Calculations on the (110) surface of Hg27S26Cl in F-43m with DFT-r2SCAN yield a work function φ of 4.46 eV.

Calculations on a (111) slab of monoclinic Hf₂CuAs in #11 with DFT-r2SCAN yield a work function φ of 4.03 eV.

Calculations on a (001) slab of tetragonal Ta₃W₂ in #139 with DFT-r2SCAN yield a work function φ of 3.96 eV.

With DFT-r2SCAN, we obtain for a (110) slab of tetragonal BaPtSi₃ in #107 a work function φ of 3.42 eV.

With r²SCAN+rVV10, we obtain for the (101) surface of NbRhGe in Pnma a work function φ of 4.26 eV.

With DFT-r2SCAN, we obtain for a (112) slab of tetragonal NiRhSn₄ in #97 (no spin) a work function φ of 4.44 eV.

With DFT-r2SCAN, we obtain for a (001) slab of tetragonal Ca₅Zn₃ in #140 a work function φ of 3.18 eV.

With DFT-r2SCAN, we obtain for a (001) slab of FeB-type TiSi a work function φ of 3.95 eV.

With DFT-r2SCAN, we obtain for the (010) surface of Ru2Zn2B in Cmcm a work function φ of 3.88 eV.

Calculations on a (213̄1) slab of hexagonal ZrTi₂ in #191 with DFT (LDA) yield a work function φ of 3.71 eV.

Calculations on a (111) slab of monoclinic Fe₃Ir₈ in #12 with DFT-r2SCAN yield a work function φ of 4.63 eV.

Calculations on a (332) slab of tetragonal Hf₂Ge in #140 with r²SCAN+rVV10 yield a work function φ of 4.19 eV.

Calculations on a (110) slab of tetragonal ZrCu₂Si₂ in #139 with DFT-r2SCAN yield a work function φ of 4.56 eV.

Calculations on a (013) slab of orthorhombic Nb₆Mo₅Os in #71 with DFT-r2SCAN yield a work function φ of 3.79 eV.

Calculations on a (110) slab of orthorhombic Y₆Co₂In in #71 with DFT-r2SCAN yield a work function φ of 3.51 eV.

With DFT-r2SCAN, we obtain for a (201) slab of tetragonal Ti₂NbGe₂ in #127 a work function φ of 4.40 eV.

Calculations on a (210) slab of cubic CoIrBe₂ in #225 with DFT-r2SCAN yield a work function φ of 4.61 eV.

Calculations on the (100) surface of Hf3Ge2 in P4/mbm with DFT-PBEsol yield a work function φ of 3.81 eV.

Calculations on a (111) slab of cubic LiRh₂Sb in #225 with DFT-r2SCAN yield a work function φ of 3.19 eV.

Calculations on the (011) surface of Nd2Ni2Al in Immm (no spin) with DFT-r2SCAN yield a work function φ of 2.58 eV.

Calculations on the (30-1) surface of Ti3Al7 in C2/m with DFT-r2SCAN yield a work function φ of 4.30 eV.

With DFT-r2SCAN, we obtain for a (0001) slab of rhombohedral Nb₃W₅ in #166 a work function φ of 3.61 eV.

Calculations on a (131) slab of orthorhombic V₅B₆ in #65 with DFT-r2SCAN yield a work function φ of 4.67 eV.

Calculations on a (110) slab of cubic ScZrOs₂ in #225 with DFT-r2SCAN yield a work function φ of 4.28 eV.

With DFT-r2SCAN, we obtain for a (301) slab of tetragonal Rh₄Pt₅ in #139 a work function φ of 5.45 eV.

With DFT-r2SCAN, we obtain for a (411) slab of tetragonal Ta₈Mn in #139 a work function φ of 4.32 eV.

Calculations on a (011̄5) slab of rhombohedral Hf₃TiN₄ in #166 with DFT-r2SCAN yield a work function φ of 3.03 eV.

With DFT-r2SCAN, we obtain for the (110) surface of CaNiGe2 in Cmcm (no spin) a work function φ of 3.19 eV.

Calculations on a (011) slab of orthorhombic V₅GaC₂ in #71 with DFT-r2SCAN yield a work function φ of 3.93 eV.

With DFT-PBEsol, we obtain for a (112) slab of orthorhombic ZrCuGe in #62 a work function φ of 4.28 eV.

With DFT-r2SCAN, we obtain for the (100) surface of Sc3Pt4Al7 in C2/m a work function φ of 3.83 eV.

Calculations on a (211) slab of antiperovskite Eu₃PbO with DFT-r2SCAN yield a work function φ of 2.58 eV.